{"formula": "Sr4V3RuO12", "sg": "Im-3m", "xc": "PBE+U", "V/N [Å3/atom]": 12}